Simulation summary

We ran r2SCAN meta-GGA on Li₂YSc₃S₆ [C2/m] and found that its nearest neighbours (Sc–S) is 2.58 Å, its nearest neighbours (Li–S) is 2.65 Å and its nearest neighbours (Y–S) is 2.70 Å.

We ran r2SCAN+rVV10 on GaHf₄Se₈ [R3̄m] and found that its resistivity times mean free path along worst axis is 477 ×10⁻¹⁶ Ω m².

When ordered Sn₂Se₂.₅S₀.₅ [C2/m] is calculated with HSE06 hybrid DFT, the calculated band gap with spin-orbit coupling is 0.00 eV.

We ran r2SCAN meta-GGA on La3Ir2 [R-3] and found that its mean Bader charge (La) is 1.24 e and its mean Bader charge (Ir) is -1.85 e.